Simulation summary

low-density amorphous InGaZnO<sub>4</sub> (5.53 g/cm³), O atom (of those within 4 Å) whose 1s level changes most at an O vacancy holding one H (charge +1) by r2SCAN (remark: such values missed their lab check; a learned potential made the glass; some sites aren't minima in HSE06; some sites include a lasting rearrangement of the glass) => site-averaged magnitude of C_Q for ¹⁷O (24 sites) 3.86 MHz, min abs(C_Q) of ¹⁷O over 24 sites 1.05 MHz, highest absolute value of C_Q(¹⁷O) across 24 sites 6.60 MHz, variability (1 SD) in the magnitude of the ¹⁷O QCC (C_Q) across 24 sites 1.35 MHz, mean magnitude of the ¹⁷O quadrupolar coupling constant C_Q over the 4 sites coordinated by 3 In and 1 Zn 3.20 MHz, size of the quadrupole coupling C_Q of ¹⁷O (mean over the 5 sites where it's bonded to 1 In, 1 Ga and 1 Zn) 4.87 MHz